First-principles data

crystal, symmetry, method, lowest Γ-point phonon frequency excluding acoustic modes (imaginary reported as negative) [cm^-1]
AsSeF, P21, rVV10, 64.00